Simulation summary

PaInO$_{4}$ [Pbcn, No. 60] | DFT (r2SCAN) | mean atomic volume 14 Å3/atom
WPtCl$_{6}$ [P2/m, No. 10] | r2SCAN+rVV10 | mean atomic volume 23 Å3/atom